Computed values

At the GGA-PBEsol level, diffusion of the W_Sn-V_Sn complex in rutile SnO2 (path: the lowest for long-range travel along one line, charge -2) (remark: not checked against measurements) shows a lowest principal value of the saddle's elastic dipole less the ground state's orientation average (positive if it expands the crystal) of -9.9 eV, a middle principal value of the saddle's elastic dipole less the ground state's orientation average (positive if it expands the crystal) of -8.1 eV and a highest principal value of the saddle's elastic dipole less the ground state's orientation average (positive if it expands the crystal) of 19.2 eV.

According to ωB97M-V without VV10//ωB97X-D3(BJ), gaseous Ir(iPr-amd)(CO) (name: carbonyl(N,N'-diisopropylacetamidinato)iridium) (remark: not checked against measurements) has a mean static electronic polarizability of 25.3 Å³.

At the rev-vdW-DF2 level, Re on Pt(110) in pseudomorphic registry (remark: the same calculation in r2SCAN+rVV10 missed its lab check on wetting) shows an energy per atom to add monolayer 1 from the unstrained bulk metal (negative if it wets) of 0.84 eV, an energy per atom to add monolayer 2 from the unstrained bulk metal of 0.00 eV, an energy per atom to add monolayer 3 from the unstrained bulk metal of -0.24 eV, a change in surface energy from the first monolayer, against the bulk metal of 1.21 J/m², a binding energy per atom of the first monolayer against free atoms (positive if bound) of 7.25 eV and an energy per atom to bury the first monolayer under the substrate's top layer of -0.97 eV.

At the ωB97M-V//ωB97X-D3(BJ) level, the gas-phase dissociative ionization e⁻ + GeCl3(dmp) → GeCl3 + dmp⁺ (rearranged) + 2 e⁻ (dmp: 3-dimethylaminopropyl) (remark: not checked against measurements) shows a thermochemical threshold energy at 0 K of 8.35 eV.

At the HSE06-D3//r²SCAN+rVV10 level, CH3 adsorbed on α-cristobalite SiO2(101) with 2.4 OSiMe3 and 2.4 OH per nm² (coverage 0.61 per nm², reacted: CH4 (with H from the surface, unbound)) (remark: not checked against measurements; one of several forms of this termination; other products may be lower) shows a reactive adsorption energy from the gas (negative if exothermic) of -0.41 eV.

According to r²SCAN, an O atom (bonded to 2 In and 2 Zn; 3.55 Å from the defect) at interstitial H (charge -1; as H on metal; nearest metals Zn at 1.8 Å, In at 2.0 Å, Zn at 2.1 Å, Ga at 3.1 Å and Ga at 3.4 Å) in amorphous phase of InGaZnO4 (3 K/ps quench) (remark: not checked against measurements; a learned potential made the glass; usually not the lowest form at this charge; includes a lasting rearrangement of the glass; without the cell's charged background, about 0.2 eV higher per unit of positive charge; with the core hole its sign may differ) has an initial-state O 1s binding-energy shift (relative to its element's mean in the defect-free film) of -0.23 eV and an initial-state O 1s binding-energy shift (relative to the same atom without the defect) of -0.03 eV.

At the r²SCAN+rVV10 level, ZrO2 with the monoclinic P21/c structure and dual cation substitution by Ga (6.25%) and Nb (6.25%) (σ = 0, single SQS configuration, Zr28Ga2Nb2O64) shows an effective coordination number of Ga of 5.4, a mean bond length of Ga of 2.003 Å, an effective coordination number of Zr of 6.6, a mean bond length of Zr of 2.135 Å, an effective coordination number of Nb of 6.5 and a mean bond length of Nb of 2.038 Å.

At the harmonic transition-state theory on RPBE//rev-vdW-DF2 level, the reaction acac* + N2H4* → Hacac* + NH2NH* on Mo(111) (Hacac: acetylacetone (enol), acac: acetylacetonate) shows a log10 of the forward rate constant in s⁻¹ (200 °C, per site at unit coverages) of 6.2, a log10 of the forward rate constant in s⁻¹ (300 °C, per site at unit coverages) of 7.3, a log10 of the forward rate constant in s⁻¹ (400 °C, per site at unit coverages) of 8.1 and a log10 of the backward rate constant in s⁻¹ (300 °C, per site at unit coverages) of 7.4.

At the scalar-relativistic MP2 level, a two-atom system of uncharged B and Ge in free space (lowest potential curve found, separated-atom asymptote set to zero) (remark: not checked against measurements) shows an interaction energy (0.1 Å apart) of 11157.8 eV, an interaction energy (0.125 Å apart) of 7735.0 eV, an interaction energy (0.15 Å apart) of 5590.8 eV, an interaction energy (0.2 Å apart) of 3171.4 eV, an interaction energy (0.25 Å apart) of 1966.2 eV and an interaction energy (0.3 Å apart) of 1313.3 eV.

According to transition-state theory on r²SCAN+rVV10, the reaction O-H* + MoO2Cl2 → O-MoO2Cl* + HCl on OH-terminated amorphous HfO2 (6.7 OH nm⁻²) (1.19 nm² slab cell, gas phase at 10 Pa) (remark: not checked against measurements; one patch of a glass that a learned potential made; with estimated vibrations) has a Arrhenius activation energy of desorption of the gaseous product (250 °C) of 0.28 eV, a log10 of the prefactor of desorption of the gaseous product in s⁻¹ (250 °C) of 15.8 and a log10 of the rate constant of desorption of the gaseous product in s⁻¹ (250 °C) of 13.0.

At the ωB97M-V//ωB97X-D3(BJ) level, the gas-phase ion-pair formation e⁻ + Me-amd → CH3NCNCH3⁺ + CH3⁻ + e⁻ (parent molecule: the neutral radical of the N,N'-dimethylacetamidinato ligand) (remark: not checked against measurements) shows a thermochemical threshold energy at 0 K of 9.76 eV.

At the GGA-PBEsol level, wurtzite Al0.67Sc0.33N with Zn on 8.33% of the cation sites and Hf on 8.33% of the cation sites (stress-free, one quasi-random Al24Sc16Hf4Zn4N48 cell) (remark: not checked against measurements) shows a lattice constant a of 3.347 Å and a lattice constant c of 4.904 Å.

According to PBEsol + defect scattering theory, Ni on Si's site in TiSi2 (Cmcm) (the 4c Si site whose nearest neighbor is Si at 2.51 Å) (remark: not checked against measurements) has a residual resistivity in the dilute limit (averaged over directions) of 42.5 μΩ cm per at.%.

At the r²SCAN ΔSCF on r²SCAN+rVV10 geometries level, a surface Si atom (bonded to 4 Si; 1.8 Å below the surface's top heavy atom; one of 9 alike) of bare Si(111), with adatoms and rest atoms (2×2) (remark: the real surface's full reconstruction is left out) shows a core-level Si 2p3/2 binding energy (from the vacuum level, calibrated to one measured line) of 104.14 eV, a core-level Si 2p3/2 binding-energy shift (relative to the substrate's own line) of 0.06 eV, an initial-state part of the Si 2p3/2 shift (relative to the substrate's own line) of 0.07 eV and a final-state (screening) part of the Si 2p3/2 shift (relative to the substrate's own line) of -0.01 eV.

At the r²SCAN level, an O atom (bonded to 2 In and 1 Zn; to 2 In and 2 Zn without the defect; 2.70 Å from the defect) at an O vacancy holding two H (charge +2; as one H on metal and a hydroxyl; the missing O was bonded to 1 In, 1 Ga and 2 Zn; nearest metals Zn at 1.7 Å, Ga at 2.0 Å, Zn at 2.1 Å, In at 3.0 Å and Ga at 3.4 Å) in amorphous In-Ga-Zn oxide (In:Ga:Zn = 3:1:2) (remark: not checked against measurements; a learned potential made the glass; includes a lasting rearrangement of the glass; without the cell's charged background, about 0.2 eV higher per unit of positive charge; with the core hole its sign may differ) shows an initial-state O 1s binding-energy shift (relative to its element's mean in the defect-free film) of -0.09 eV and an initial-state O 1s binding-energy shift (relative to the same atom without the defect) of -0.67 eV.

According to HSE06 on r²SCAN geometries, an In atom (bonded to 6 O; to 5 O without the defect; 3.20 Å from the defect) at interstitial H (charge -1; as H on metal; nearest metals Zn at 1.7 Å, Zn at 1.8 Å, In at 2.4 Å, In at 3.2 Å and Ga at 3.2 Å) in amorphous InGaZnO_x (In/Ga/Zn molar ratio 4/2/3) (remark: such values missed their lab check, which had only other elements; a learned potential made the glass; usually not the lowest form at this charge; includes a lasting rearrangement of the glass) has a quadrupole coupling C_Q of ¹¹⁵In of -235 MHz.

According to r²SCAN+rVV10, a surface Al atom (bonded to 3 N, and to N of the adsorbate; level with the adsorbate-free surface's top heavy atom; one of 2 alike) beside intact adsorbed SiH(NMe2)3 on AlN(10-10) (clean surface) (surface coverage 1.08 nm⁻²) (remark: at best metastable, as a reacted form is lower) has a shortest bond length Al-N of 1.80 Å, a longest bond length Al-N of 1.88 Å and a bond length Al-N (to the adsorbate) of 2.11 Å.

At the transition-state theory on rev-vdW-DF2//r²SCAN+rVV10 level, the reaction N-H* + HfCl4 → N-HfCl3* + HCl at a full inhibitor layer of trichloro(propyl)silane (bound by Si(nPr)Cl3 + H* → SiC3H7Cl2* + HCl; 2.6 per nm²) on amorphous Si3N4 with 4.3 NH2 and 4.3 NH per nm² (1.16 nm² cell, gas at 10 Pa) (remark: not checked against measurements; an unconfirmed saddle; its edge-sharing tetrahedra may be unusually reactive; one patch of a glass that a learned potential made; the slab has a lower form; with estimated vibrations) shows a log10 of the net rate per site in s⁻¹, ignoring competing reactions (150 °C) of -20.0, a log10 of the net rate per site in s⁻¹, ignoring competing reactions (250 °C) of -16.5 and a log10 of the net rate per site in s⁻¹, ignoring competing reactions (350 °C) of -14.1.

According to ωB97M-V//ωB97X-D3(BJ), the gas-phase EI fragmentation ReO3 + e⁻ → [ReO2]⁺ + O + 2e⁻ (remark: not checked against measurements; a ground state's spin is unsure) has a thermochemical threshold energy at 0 K of 15.71 eV.

According to HSE06 on r²SCAN geometries, a Zn atom (with a share of the trapped electrons; neighbours O at 1.82, 1.87 and 1.90 Å; nearest metal Zn at 2.89 Å; 3.33 Å from the defect) at an O vacancy (charge 0; the missing O was bonded to 3 In and 1 Zn; nearest metals Zn at 1.8 Å, In at 2.0 Å, In at 2.5 Å, In at 2.7 Å and Zn at 2.8 Å) in amorphous In-Zn-O with In:Zn = 1:1 (remark: such values missed their lab check; a learned potential made the glass) has a quadrupole coupling C_Q of ⁶⁷Zn of 56.1 MHz and a field-gradient asymmetry η of 0.51.

According to optB88-vdW//rev-vdW-DF2, the reaction Co(acac)* → Co(CH3C(O)CHC(CH2)O)* + H* on Si-terminated CoSi2(111) (acac: acetylacetonate) (remark: this method puts whole depositions too far uphill) has a reaction energy (each species adsorbed separately) of -0.14 eV.

According to r²SCAN+rVV10, the etch step (*Ge)2(*SiH)GeH + HF(g) → (*Ge)2(*SiH)GeF + H2(g) (HF replacing H) on H-terminated Si0.5Ge0.5(100)-(2×1) surface with one H per dimer atom (1.22 nm² supercell) (remark: not checked against measurements; one random arrangement of the alloy) has an adsorption energy before reaction (negative if bound) of -0.24 eV, a reaction energy (from the separated reactants to the separated products) of -0.38 eV, a reaction energy (from the separated reactants to the adsorbed products, before desorption) of -0.44 eV and a desorption energy of the gaseous product of 0.05 eV.

At the optB88-vdW//rev-vdW-DF2 level, the reaction Rh(acac)(cod)* → Rh(CH3C(O)CHC(CH2)O)(cod)* + H* on Rh(111) precovered with 2.5 CH3 per nm² (1.57 nm² cell, acac: acetylacetonate, cod: 1,5-cyclooctadiene) (remark: the same calculation in rev-vdW-DF2 missed its lab check on clean surfaces' barriers; the search may have missed a lower arrangement of the layer; any barrier to entering the layer is left out) shows an energy of the transition state relative to the gas-phase reactant of -2.53 eV.

At the ωB97M-V//PBE0-D3(BJ) level, gaseous Mo(thd)3 (thd: 2,2,6,6-tetramethyl-3,5-heptanedionato) shows a ground-state spin multiplicity of 4.

According to r²SCAN-D4/SMD//B3LYP-D4, the cleavage of the Si–N bond of the silicon nitride cluster model SiH(OH)2-NHSiH3 by HF in aqueous solution (3 additional explicit waters, etchant concentration 1 mol/L, associative mechanism, alternative to the lowest-energy path located) (remark: this method missed its lab check; ωB97M-V's Si-N barriers are far below those from measured etch rates) has a Gibbs energy barrier at 25 °C (largest rise from the reactants or any minimum reached first) of 52.9 kJ/mol.

At the r²SCAN level, GaAs (gallium arsenide) (#216) (under equibiaxial tensile strain in the (110) plane, relaxed along the normal) shows a lowest phonon frequency (over a small supercell's wavevectors without the translations, negative if imaginary, at 14% biaxial strain) of 1.58 THz.

According to CCSD(T)//PBE0-D3(BJ), the gas-phase reaction LaCl3(C2H4) → LaCl3 + C2H4 (remark: not checked against measurements) has a bond dissociation enthalpy at 298 K of 63.5 kJ/mol.

According to LAK on r²SCAN geometries, a Ga atom (bonded to 5 O at 1.83 to 2.07 Å) in amorphous Ga-Zn-O with Ga:Zn = 2:1 (quenched structure 2, no defects) (remark: such values missed their lab check; a learned potential made the glass) has a quadrupole coupling C_Q of ⁷¹Ga of 9.3 MHz.

At the scalar-relativistic MP2 level, a two-atom system of uncharged V and Te in free space (lowest potential curve found, separated-atom asymptote set to zero) (remark: not checked against measurements) shows an interaction energy (0.9 Å apart) of 257.3 eV, an interaction energy (1 Å apart) of 171.2 eV, an interaction energy (1.1 Å apart) of 113.1 eV, an interaction energy (1.2 Å apart) of 73.65 eV, an interaction energy (1.3 Å apart) of 48.38 eV and an interaction energy (1.4 Å apart) of 31.34 eV.

At the optB88-vdW//rev-vdW-DF2 level, the reaction CH2C(O)CHCHC(CC)CC* + O* → CH2C(O)CHCC(CC)CC* + OH* on the Ru(10-11) surface (remark: the same calculation in rev-vdW-DF2 missed its lab check) shows an activation barrier from the separately adsorbed reactants of 2.12 eV.

At the r²SCAN level, tetragonal (P42/nmc) ZrO2 with Ca on 3.12% of the cation sites and compensating vacancies on 1.56% of the O sites (stress-free, one quasi-random Zr31CaO63 cell) (remark: not checked against measurements) shows a shortest edge of the pseudocubic cell of 5.102 Å, a middle edge of the pseudocubic cell of 5.102 Å and a longest edge of the pseudocubic cell of 5.215 Å.

According to scalar-relativistic ωB97M-V, an isolated pair of neutral H and Xe atoms (lowest electronic state found, relative to the separate atoms) (remark: not checked against measurements) has an interaction energy (0.25 Å apart) of 720.9 eV, an interaction energy (0.3 Å apart) of 486.7 eV, an interaction energy (0.35 Å apart) of 339.5 eV, an interaction energy (0.4 Å apart) of 245.0 eV, an interaction energy (0.45 Å apart) of 182.5 eV and an interaction energy (0.5 Å apart) of 139.6 eV.